CaPdBi (space group Pnma, #62) | r²SCAN+rVV10, for the best-conducting or the mean polarisation (remark: above a zero of ε1 at 1.60 eV that is too damped to count) | lowest plasmon energy (best-conducting or mean polarization): 11.60 eV